Calculated properties

crystal; symmetry; case; theory; surface energy [J/m²]
Ga2AsS; No. 123; (210) surface; r2SCAN; 0.39
La3In4Ge (lanthanum indium germanide); No. 140; (100) surface; r2SCAN+rVV10; 1.06